DFT results

crystal & space group & system & method & remark & relative energy vs. the P4/nmm ordering with 50% heteroatomic pairs [meV/atom] \\
\hline
NbWCr2N2 & P4/nmm & P4/nmm ordered phase, 0% dissimilar pairs & PBEsol & doubtful: it includes the strain energy of another functional's geometry & 0.936 \\